DFT results

SrAg2Se2 [I4/mmm] was studied in PET-OMAD-S+D3(BJ) (machine-learned potential) (remark: without LO-TO splitting), where its highest-frequency Γ mode without LO–TO splitting equals 176 cm⁻¹.